compound, system, method, remark, ΔE_rxn for the ligand-uptake step [eV]
β-ZrF4(100) with one extra ZrF4 unit, "reaction Zr(tfac)2* + F* + Htfac(g) → Zr(tfac)3* + HF(g) (tfac = trifluoroacetylacetonate) at the added Zr atom (originally bonded to 6 F), 1.54 nm² supercell", RPBE//r2SCAN+rVV10, not checked against measurements; crowded by its periodic images, 1.18
fluorinated (-111)-oriented slab of monoclinic ZrO2 with 18.0 × 10¹⁴ fluorine atoms per cm², "reaction Zr* + F* + CF3COOH(g) → Zr(CF3COO)* + HF(g) at a top Zr atom (originally bonded to 6 F; already out on the surface, 6.4 Å from its lattice site), surface: rebuilt, cell area: 1.33 nm²", ωB97M-V//r2SCAN+rVV10, "not checked against measurements; a state may be metastable; the surface has many rebuilt forms, and lower ones may exist; the surface is metastable, as it has a lower form", -0.41
GaF3(01-12) surface with one added formula unit of GaF3, "reaction GaBr* + F* + HBr(g) → GaBr2* + HF(g) at the added Ga atom (originally bonded to 6 F), 2.01 nm² supercell", ωB97M-V//r2SCAN+rVV10, not checked against measurements; a state may be metastable, -0.30
(10-14) facet of MnCl2, "reaction MnBr* + Cl* + HBr(g) → MnBr2* + HCl(g) at a top Mn atom (originally bonded to 5 Cl), 1.58 nm² supercell", rev-vdW-DF2//r2SCAN+rVV10, not checked against measurements, -0.09
amorphous HfOF2 (a-HfOF2), "reaction HfH2* + F* + SiH4(g) → HfH3* + SiH3F(g) at a top Hf atom (originally bonded to 6 F), 1.39 nm² supercell", ωB97M-V//r2SCAN+rVV10, not checked against measurements; one site of one small amorphous model, 0.25
"SnO2(110) (rutile, fluorinated, F coverage 9.3 nm⁻²)", "reaction Sn* + F* + Hdmae(g) → Sn(dmae)* + HF(g) (dmae = 2-dimethylaminoethoxide) at a top Sn atom (originally bonded to 5 O and 1 F), 1.29 nm² supercell", r2SCAN+rVV10, not checked against measurements; a ligand is more a radical than an anion; a state may be metastable; its electronic state is in doubt; sensitive to the slab's thickness, -0.70
6-fold site of α-AlF3(01-12), "reaction Al* + F* + CF3COOH(g) → Al(CF3COO)* + HF(g) at a top Al atom (originally bonded to 6 F), 1.92 nm² supercell", rev-vdW-DF2//r2SCAN+rVV10, not checked against measurements, -0.91
bare rutile TiO2(110), "reaction Ti(Me2amd)2* + H(Me2amd)(g) → Ti(Me2amd)3* + H* (on O) (Me2amd = N,N'-dimethylacetamidinate) at a top Ti atom (originally bonded to 5 O), 1.15 nm² cell", r2SCAN+rVV10, not checked against measurements; a state may be metastable; crowded by its periodic images; sensitive to the slab's thickness, 0.66
F-terminated α-Al2O3(0001) (15.3 F/nm²), "reaction Al(NH2)2* + F* + NH3(g) → Al(NH2)3* + HF(g) at a top Al atom (originally bonded to 3 O and 3 F), 1.37 nm² supercell", HSE06-D3(BJ)//r2SCAN+rVV10, not checked against measurements; a state may be metastable, 0.88